- initially bare amorphous InGaZnO4, after replacing 1.7 O per nm² by 2 Br each, removal of one surface atom as GaBr3(g), 1.16 nm² cell: r2SCAN+rVV10 (remark: not checked against measurements; an upper bound; one patch of a glass that a learned potential made) removal energy of the most easily removed site found, with surface species providing any ligands 5.30 eV
- Ruddlesden–Popper (RP) compound Sr2HfO4, Pbca, epitaxial (001) film, biaxial strain -2%: DD-PBE0 on r2SCAN+rVV10 geometries (remark: not checked against measurements) theoretical bandgap 6.4 eV
- freestanding (100)-oriented antipolar Pbca HfO2 thin film with a thickness of 6 cation layers, reference cell for hkl: 10.0 × 5.2 × 5.0 Å, adsorbate loading per face: 1 HCl per 26 Å²: LDA on r2SCAN+rVV10 geometries (remark: not checked against measurements; sensitive to the arrangement of H) magnitude of the vacuum potential step across the slab 0.00 eV
- ferroelectric Pca2_1 HfO2(001) film sandwiched between Ta-terminated TaN(111) electrodes under short-circuit conditions, abrupt monodomain MFM stack, ferroelectric of 8 cation layers, rs-TaN strained to its lattice, P with respect to cubic fluorite: TASK on r2SCAN+rVV10 geometries (remark: the same calculation in r2SCAN+rVV10 missed its lab check; an electrode reconstructed; includes any change in the interface's bonding) change in electron Schottky barrier height on polarization reversal (P away from minus toward the electrode) -0.73 eV
- the aqueous cleavage of the Si-N bond of Si(NH2)2-NH in the ring Si(NH2)2NH(SiH2NH)2 (a cluster model of silicon nitride) by OH⁻, 3 further explicit waters, etchant at 1 mol/L, associative path: ωB97M-V/SMD//B3LYP-D4 (remark: this method missed its lab check; the change with temperature is unreliable; ωB97M-V's Si-N barriers are far below those from measured etch rates) free energy of activation ΔG_act (80 °C, max. rise from reactants or any prior minimum) 81.6 kJ mol⁻¹, log10 of the Eyring rate constant per bond (s⁻¹) at 80 °C and 1 M etchant 0.8
- monoclinic (P21/c) ZrO2 with Y on 6.25% of the cation sites, Si on 3.12% of the cation sites and compensating vacancies on 1.56% of the O sites, stress-free, one quasi-random Zr29Y2SiO63 cell: r2SCAN+rVV10 (remark: not checked against measurements) theoretical bandgap (counting any defect levels) 4.2 eV
- the reaction CHC* → C2* + H* on Ru(0001) precovered with 3.9 CN per nm², 1.02 nm² cell: r2SCAN+rVV10//rev-vdW-DF2 (remark: not checked against measurements) Δ_rE for separately adsorbed species 0.70 eV
- a free-standing (010) film of 12 cation layers cut from θ (C2/m) Al2O3, indexed on a 11.8 × 2.9 × 5.6 Å cell, bare: r2SCAN+rVV10 (remark: not checked against measurements; the k-mesh can miss a band edge) ionisation energy on the higher-vacuum-level side 6.77 eV, ionization potential (IP) at the face with the lower vacuum level 6.63 eV, E_EA on the high-vacuum-level side of the film 3.27 eV, electron affinity of the surface with the lower vacuum level 3.13 eV, theoretical bandgap (counting any surface states) 3.5 eV
- Si dangling bond (three Si back bonds) near the interface of HfO2/SiO2/Si(001), 0.6 Å into the Si from interface 4, the lower (001) face of Si against SiO2, total charge 0, reaction: Si• + H2 → Si-H + H: HISS + transition-state theory with a kT/h prefactor (remark: one path at one site in one model; the released atom ends up bonded, not free; an end point may not be fully relaxed; more than one step, with one saddle converged; the same calculation in HSE06 missed its lab check) base-10 logarithm of the zero-point-corrected forward rate in s⁻¹ at 125 °C 1.2, base-10 logarithm of the zero-point-corrected forward rate in s⁻¹ at 400 °C 6.2
- zinc blende gallium monoarsenide, point defect O_{i}, most stable geometry for each charge state: HSE06 (remark: a charge isn't stable at this strain) defect level E(0/-2) − E_v, hydrostatic strain with ΔV/V₀ = +1.5% 1.286 eV
- process e⁻ + GaCl2(NH3) → GaCl2⁻ + NH3 (DEA, gas phase): r2SCAN-D4//ωB97X-D3(BJ) (remark: not checked against measurements) thermodynamic energy threshold E_thr at 0 K -1.97 eV
- gas-phase dissociative ionization e⁻ + Y(SMe)3 → Y(SMe)2⁺ + SMe + 2 e⁻: PBE0-D3(BJ)//ωB97X-D3(BJ) (remark: not checked against measurements) thermodynamic energy threshold E_thr at 0 K 9.53 eV